- ordered In0.25Ga0.75Te0.25Se0.25S0.5 (P3m1, #156): PBE0 (remark: doubtful: it includes the strain energy of another functional's geometry) enthalpy of mixing ΔH_mix from the P3m1 end members In4TeSeS2 and Ga4TeSeS2 3.851 meV/atom
- ordered In0.625Ga0.375Te0.25Se0.25S0.5 (P3m1, #156): PBE0 (remark: doubtful: it includes the strain energy of another functional's geometry) enthalpy of mixing ΔH_mix from the P3m1 end members In4TeSeS2 and Ga4TeSeS2 17.06 meV/atom